amorphous SiO2 surface carrying 4.1 × 10¹⁴ OH/cm², band of the twist of CH2 bonded to C and Si (mixed with the rock of CH3 bonded to C; the lower in wavenumber of 2 such; one mode per cell) at the reacting site after the step O-H* + O-Si(nPr)Cl2* → (O)2Si(nPr)Cl* + HCl (earlier: Si(nPr)Cl3 binds at O-H and loses Cl as HCl), 1.5 nm² surface cell; r2SCAN+rVV10 (remark: not checked against measurements; one small patch, and a learned potential made the glass; the product may have lower forms); infrared intensity (per cell, field normal to the surface): 0.4 km/mol
Si(100)-(2×1) surface made up of H–Si–Si–NH2 dimers with all NH2 groups on one side of the row, band of the symmetric N-H stretch of NH2 bonded to Si (3 modes per cell) at the reacting site before the step N-H* + SiMe3(NMe2) → N-SiMe3* + HNMe2, 1.2 nm² surface cell; r2SCAN+rVV10 (remark: not checked against measurements); infrared intensity (per cell, field normal to the surface): 10 km/mol
β-Si3N4(0001) with NH2 and NH coverages of 6.0 and 6.0 nm⁻², band of the Si-N stretch of NH2 bonded to Si (3 modes per cell) at the reacting site before the step N-H* + Hf(OMe)4 → N-Hf(OMe)3* + MeOH, 1.5 nm² surface cell; rev-vdW-DF2 (remark: not checked against measurements); infrared intensity (per cell, field normal to the surface): 55 km/mol
bare Mo(110), band of the antisymmetric Mo-C stretch of CH2 bonded to three Mo (one mode per cell) at the reacting site after the step Me* → CH2* + H* (earlier: Me is adsorbed alone), 1.1 nm² cell; r2SCAN+rVV10 (remark: not checked against measurements; the product may have lower forms); infrared intensity (per cell, field normal to the surface): 0.1 km/mol
hydroxylated m-HfO2(001) with 7.6 bridging OH/nm², band of the Mo-O stretch of O bonded to Mo (one mode per cell) at the reacting site before the step O-H* + O-MoO2Cl* → (O)2MoO2* + HCl (earlier: MoO2Cl2 binds at O-H and loses Cl as HCl), 1.1 nm² surface cell; DFT (PBEsol) (remark: not checked against measurements; rough, from few k-points); infrared intensity (per cell, summed over both in-plane directions): 57 km/mol
amorphous InGaZnO4 with 6.9 OH per nm², band of the C-C stretch of CH3 bonded to C (one mode per cell) at the reacting site after the step O-H* + ZnEt2 → O-ZnEt* + C2H6, 1.2 nm² cell; r2SCAN+rVV10 (remark: not checked against measurements; one small patch, and a learned potential made the glass; noisy force constants; the product may have lower forms); infrared intensity (per cell, field normal to the surface): 0.0 km/mol